amorphous Si72B22Mg6 oxide by r²SCAN with HSE06's shift (remark: a learned potential made the glass) -> calculated Tauc gap 7.87 eV, refractive index at 633 nm 1.472